tetragonal Co₈Cu (I4/mmm, tetragonal), (001)-oriented surface, 7.0 Å film
functional: DFT (PBEsol)
DOS within ~0.2 eV of E_F: 1.143 states/eV per atom
spin polarization P close to the Fermi level: -71.64 %
highest spin moment of any atom: 1.837 μ_B